Computed values

We ran r²SCAN+rVV10 on a single Cl adatom on Au(111) and found that its d(ad–Au), shortest, most stable site is 2.64 Å, its height h at the preferred adsorption site, above the top atom of the clean surface is 1.88 Å, its Bader charge at the lowest-energy site is -0.44 e, its absolute Hirshfeld spin moment of the adatom at its most stable site is 0.00 μB and its E_hcp − E_fcc is 0.041 eV.